We ran HSE06 on ordered Rb0.75K0.25InSbH in R3m, No. 160 and found that its enthalpy of mixing ΔH_mix from the R3m end members KInSbH and RbInSbH is 0.326 meV atom⁻¹.